DFT results

| compound | symmetry | case | theory | result |
|---|---|---|---|---|
| zinc blende BeS | - | carriers: holes | full matrix elements in PBEsol, on HSE06's bands | full-matrix-element hole mobility 140 cm2/V·s |
| SnRh4Sc6 | P-6m2 | - | r2SCAN | magnetic moment 0.0 μB/atom |
| AlSrF5 | I4/m | - | r2SCAN | crystal density 3.90 g/cc; energy above the convex hull of competing phases 10 meV per atom; E_coh per atom 5.44 eV per atom |
| Sn4Co4Pa3Th | P-43m | - | phonons alone in r2SCAN, at 300 K | electron mean free path λ (300 K) 1.4 nm |
| Pt3Ga5As | I-4m2 | wavelength: 633, thickness: 10 | PBEsol, from the optical spectrum | free-carrier plasma energy 5.74 eV |
| NaNH2 | Pmmn | - | HSE06 | calculated smallest direct gap 3.64 eV |
| Sc3GaN4 | Pm-3m | - | HSE06 | calculated smallest direct gap 0.64 eV |
| MoV4O13 | Pm | - | r2SCAN | crystal density 3.61 g/cc; energy above the convex hull of competing phases 20 meV per atom; E_coh per atom 5.77 eV per atom |
| MgCu2-type Rh2Ba | - | - | r2SCAN, from the optical spectrum | free-carrier plasma energy 3.97 eV |
| Ag2TeO3 | P21/c | compare: mixture | PBEsol against the same mixture | E(compound) − E(competing-phase mixture) in PBEsol 71 meV per atom |
| Pa3NaO8 | R-3m | - | optB86b-vdW | magnetic moment 0.0 μB/atom |
| Cd2PdSr6 | P-62m | - | r2SCAN, for the best-conducting or the mean polarisation | Epl of the lowest plasmon mode (best-conducting or average polarization) 8.48 eV |